First-principles data

The reaction O-H* + Ru(chd)(CO)3 → O-Ru(CO)3(chd·H)* (Ru(chd)(CO)3 = tricarbonyl(1,3-cyclohexadiene)ruthenium) on β-Si3N4(0001) with 6.0 OH and 6.0 NH per nm² (1.50 nm² cell) was studied in r2SCAN+rVV10 (remark: this method missed its lab check on barriers; a lower path may exist; the slab has a lower form), where its ΔE‡ (from the adsorbed state) equals 1.23 eV and its saddle-point energy relative to the isolated reactants equals 0.54 eV.

Within rev-vdW-DF2//r2SCAN+rVV10, the reaction AlBr* + 2 F* → Al vacancy + AlF2Br(g) at a top Al atom (originally bonded to 3 F and 3 O) on surface-fluorinated α-Al2O3(0001), 10.2 F nm⁻² (rebuilt surface, 1.37 nm² simulation cell) (remark: not checked against measurements; the starting site has a lower form; the surface has many rebuilt forms, and lower ones may exist) is found to have a desorption energy (E_des) of the etch product of 4.01 eV.

Within r²SCAN, an O atom (bonded to 2 Ga; 2.83 Å from the defect) at interstitial H (charge -1; as a hydroxyl; nearest metals Ga at 2.3 Å, In at 2.5 Å, In at 2.8 Å, In at 3.1 Å and In at 3.4 Å) in amorphous In-Ga oxide (In:Ga = 1:1) (remark: not checked against measurements; a learned potential made the glass; metals trap two of the electrons, and in HSE06 such forms are almost never as stable as charge +1; includes a lasting rearrangement of the glass; without the cell's charged background, about 0.2 eV higher per unit of positive charge; with the core hole its sign may differ) is found to have an initial-state O 1s binding energy relative to the average for oxygen in the defect-free film of -0.16 eV and an initial-state contribution to the O 1s binding energy shift, referenced to the same atom with no defect present of 0.15 eV.

gaseous Zr(NCO)(OMe)3 (name: (isocyanato)trimethoxozirconium) was studied in binary-encounter-Bethe (BEB) theory on Hartree-Fock orbitals with an ωB97M-V threshold (remark: not checked against measurements; Hartree-Fock's electronic state may differ from DFT's), where its total electron ionization cross section at 100 eV equals 20.3 Å², its total electron ionization cross section at 200 eV equals 17.0 Å², its total electron ionization cross section at 500 eV equals 10.4 Å² and its total electron ionization cross section at 1000 eV equals 6.45 Å².

Selenium incorporated on the arsenic sublattice (Se_{As}) in zinc-blende boron arsenide (q = +1) was studied in GGA-PBEsol, where its Se self-force constant (same in all directions) equals 16.0 eV/Å².

Within transition-state theory on rev-vdW-DF2//r2SCAN+rVV10, bis(tert-butylimido)bis(dimethylamido)molybdenum adsorbed on a full inhibitor layer of acetic acid (bound by AcOH → C2H3O2* + ½ H2; 7.4 per nm²) on clean tungsten (110) surface (10 Pa gas pressure, 1.48 nm² cell) (remark: not checked against measurements; with estimated vibrations) is found to have a log10 of the equilibrium site occupancy (fraction of sites) by the intact molecule at 250 °C, neglecting reactions of -11.2.

one W atom on suspended single-layer h-BN with a double vacancy (relaxed adsorbed position, 70 atoms per periodic cell of the sheet) was studied in r2SCAN+rVV10, where its E_HOMO − E_vac (atom side) equals -4.25 eV and its lowest unoccupied molecular orbital (LUMO) energy with respect to the vacuum on the atom's side of the sheet equals -3.10 eV.

adsorbed layer of H atoms on Ru(10-15) (surface cell area 1.35 nm²) was studied in rev-vdW-DF2, where its eΦ at an adsorbate coverage of 17.7 per nm² equals 5.49 eV, its Δq_Bader per adsorbate (mean, negative for electron gain) at 17.7 nm⁻² equals -0.21 e, its eΦ at an adsorbate coverage of 20.7 per nm² equals 5.38 eV, its Δq_Bader per adsorbate (mean, negative for electron gain) at 20.7 nm⁻² equals -0.18 e, its eΦ at an adsorbate coverage of 23.6 per nm² equals 5.14 eV and its Δq_Bader per adsorbate (mean, negative for electron gain) at 23.6 nm⁻² equals -0.15 e.